Calculated properties

1. Nb4Mn6CoSi (P-3m1), (0001) surface, no spin: PBEsol E_surf 2.98 J/m^2
2. Ga4As3N (P-43m): G0W0@HSE06 with spin-orbit coupling E_inv (G0W0, negative for inverted bands) 0.29 eV, classification margin from one-shot GW 0.29 eV, lasting inversion energy from one-shot GW 0.29 eV
3. Li₂FeF₄ (I4₁/amd): r2SCAN+U ΔH_f -2.84 eV atom⁻¹
4. ordered Ni₃Ge₀.₅Si₀.₅ (P4/mmm): r2SCAN ΔH_f -0.34 eV atom⁻¹
5. ScNi4Si2 (P42/mnm), (310) surface, no spin: r2SCAN WF 4.38 eV
6. GaVO2 (R-3m): r2SCAN G 75 GPa, E-modulus 186 GPa
7. CdFe₂S₄ (P3̄m1): HSE06 computed direct gap E_g^dir 1.37 eV
8. BiIr₂O₇ (P2₁/c): r2SCAN+rVV10 ΔH_f -0.91 eV atom⁻¹
9. (011̄3)-oriented Sc₂Au₄ZnAl surface (P3̄m1): r2SCAN WF 4.15 eV
10. CaOs₂O₆ (Pmc2₁): r2SCAN cell volume per atom 12.0 Å³/atom
11. Sr₅VSb₄ (P6̄m2): r2SCAN magnetic moment 0.00 μB/atom
12. V₃Mn₂₀C₆ (I4/mmm): r2SCAN ΔH_f -0.01 eV atom⁻¹
13. V₂W₂O₉ (R3̄c): r2SCAN (remark: the magnetic order is undecided) magnetic moment 0.31 μB/atom
14. Cu3SnO5 (P1): r2SCAN+rVV10 ΔH_f -1.15 eV atom⁻¹
15. (100)-oriented AgAs₂P surface (I4̄2d): r2SCAN+rVV10 E_surf 0.49 J/m^2
16. Y₂MgAl₄TiO₁₂ (Pm): r2SCAN crystal density 4.78 g cm⁻³, signed distance to the hull of all other phases (positive above) 96 meV atom⁻¹, cohesive energy 6.53 eV atom⁻¹